Computed values

Q: What does SevenNet-l3i5 (machine-learned potential) give for SrGa2S2Se2 in Cccm?
A: The lowest Γ-point phonon frequency excluding acoustic modes (imaginary reported as negative) is 47.29 1/cm.

Task: estimate the r2SCAN meta-GGA result for rhombohedral CoPt$_3$Al$_4$ in R3 (at 3 GPa).
Answer: lowest Γ-point phonon frequency excluding acoustic modes (imaginary reported as negative) 100.8 1/cm

Q: What does SevenNet-l3i5 (machine-learned potential) give for hexagonal-diamond germanium in P6$_3$/mmc (under biaxial strain of +1.2% in the (11$\bar{2}$0) plane)?
A: The lowest Γ-point phonon frequency excluding acoustic modes (imaginary reported as negative) is 65.60 1/cm.

Task: estimate the DFT (PBEsol) result for Hg4Se3Te in R3m (+2.4% biaxial strain in the (11-20) plane, other dimensions held).
Answer: lowest Γ-point phonon frequency excluding acoustic modes (imaginary reported as negative) 19.81 1/cm

Q: What does HSE06 hybrid DFT give for trigonal B$_2$Al$_4$Sb$_5$As in P3m1?
A: The lowest Γ-point phonon frequency excluding acoustic modes (imaginary reported as negative) is 38.11 1/cm.

Task: estimate the PET-OMAD-S (machine-learned potential) result for rocksalt zirconium carbide (under biaxial strain of -1.5% in the (110) plane).
Answer: lowest Γ-point phonon frequency excluding acoustic modes (imaginary reported as negative) 410.7 1/cm

Q: What does PET-MAD-S 1.6+D3(BJ) (machine-learned potential) give for tetragonal BeZnGe$_2$As$_4$ in I$\bar{4}$ (sheared by +2.25% between the [100] and [001] axes)?
A: The lowest Γ-point phonon frequency excluding acoustic modes (imaginary reported as negative) is 90.50 1/cm.

Q: What does r2SCAN meta-GGA give for monoclinic ordered AlSb$_{0.25}$P$_{0.75}$ in P2$_1$ (with the lattice vectors of Al$_4$SbAs$_3$)?
A: The lowest Γ-point phonon frequency excluding acoustic modes (imaginary reported as negative) is 88.41 1/cm.

Task: estimate the HSE06 hybrid DFT result for hexagonal TiTaInC in P6$_3$mc.
Answer: lowest Γ-point phonon frequency excluding acoustic modes (imaginary reported as negative) 62.02 1/cm

Q: What does Stillinger-Weber (force field) give for Cd4SSeTe2 in R3m?
A: The lowest Γ-point phonon frequency excluding acoustic modes (imaginary reported as negative) is 41.74 1/cm.

Q: What does r2SCAN meta-GGA give for hexagonal NaAgLiSb in P6$_3$mc (biaxially strained by +1% in the (0001) plane, cell otherwise fixed) (remark: doubtful)?
A: The lowest Γ-point phonon frequency excluding acoustic modes (imaginary reported as negative) is 24.91 1/cm.

Task: estimate the DFT (PBEsol) result for orthorhombic Zr$_2$NiAl in Pmm2.
Answer: lowest Γ-point phonon frequency excluding acoustic modes (imaginary reported as negative) 82.52 1/cm

Task: estimate the DFT (PBEsol) result for hexagonal TiPtAl in P6$_3$/mmc.
Answer: lowest Γ-point phonon frequency excluding acoustic modes (imaginary reported as negative) 74.47 1/cm

Q: What does HSE06 hybrid DFT give for tetragonal tantalum digermanide in I4/mmm?
A: The lowest Γ-point phonon frequency excluding acoustic modes (imaginary reported as negative) is 166.2 1/cm.

Q: What does DFT (PBEsol) give for Li2Ag2TiSe4 in C222?
A: The lowest Γ-point phonon frequency excluding acoustic modes (imaginary reported as negative) is -146.9 1/cm.

Task: estimate the DFT (PBEsol) result for rhombohedral LaPd$_2$Ga in R$\bar{3}$m.
Answer: lowest Γ-point phonon frequency excluding acoustic modes (imaginary reported as negative) 89.20 1/cm

Task: estimate the HSE06 hybrid DFT result for tetragonal MoPt$_2$Cu in P4/mmm.
Answer: lowest Γ-point phonon frequency excluding acoustic modes (imaginary reported as negative) 98.89 1/cm

Q: What does DFT (PBEsol) give for tetragonal KAuC$_2$ in P4$_2$/mmc (under biaxial strain of +2.4% in the (001) plane)?
A: The lowest Γ-point phonon frequency excluding acoustic modes (imaginary reported as negative) is 21.23 1/cm, the ⟨ε$_∞$⟩ is 4.077, the n$_∞$ (orientational average) is 2.019 and the n$_e$ − n$_o$ is -0.300.

Task: estimate the r2SCAN+rVV10 result for monoclinic PtPdSe$_4$ in P2$_1$/c (under biaxial strain of +3% in the (001) plane).
Answer: lowest Γ-point phonon frequency excluding acoustic modes (imaginary reported as negative) 17.21 1/cm

Task: estimate the r2SCAN+D3(BJ) result for chalcopyrite copper aluminum disulfide in I$\bar{4}$2d (uniaxially strained by +1% along [001]).
Answer: lowest Γ-point phonon frequency excluding acoustic modes (imaginary reported as negative) 82.77 1/cm, ⟨ε$_∞$⟩ 6.023, n$_∞$ (orientational average) 2.454 and n$_e$ − n$_o$ -0.008
In experiments on unstrained CuAlS2 (chalcopyrite, I-42d), the refractive index is 2.4.

Q: What does PET-MAD-S 1.6 (machine-learned potential) give for rhombohedral TaNb$_2$Au$_6$ in R$\bar{3}$m (at 4 GPa)?
A: The lowest Γ-point phonon frequency excluding acoustic modes (imaginary reported as negative) is 46.23 1/cm.

Task: estimate the rVV10 result for Ag2TeBr6 in R-3 (on the lattice of Ag2TeCl6).
Answer: lowest Γ-point phonon frequency excluding acoustic modes (imaginary reported as negative) 29.33 1/cm

Q: What does DFT (PBEsol) give for rhombohedral silver aluminum sulfide in R$\bar{3}$m (uniaxially strained by -2.4% along [1$\bar{1}$00])?
A: The lowest Γ-point phonon frequency excluding acoustic modes (imaginary reported as negative) is 64.82 1/cm.

Q: What does SevenNet-0 (machine-learned potential) give for YRhF6 in No. 148?
A: The lowest Γ-point phonon frequency excluding acoustic modes (imaginary reported as negative) is 101.2 1/cm.